First-principles data

LuPb₂ intermetallic (I4/mmm), (101) face, t_film = 7.3 Å by r2SCAN meta-GGA => density of states within about 0.2 eV of the Fermi level 0.815 states/eV per atom